DFT results

With r2SCAN+rVV10, we obtain for an unsupported (001) nanosheet comprising 6 cationic layers of m-Hf0.5Zr0.5O2 (P21/c) (Hf/Zr alternating planes, 2×1 cell, bare surfaces, 2 In_Hf and 1 V_O per 53 Å² cell, dopants in the subsurface cation layer of the face whose vacuum level was lower before doping) (remark: this method missed its lab check; includes a lasting rearrangement of the host) an energy change on moving In from the film's middle to the site, negative if favorable of -0.172 eV per In.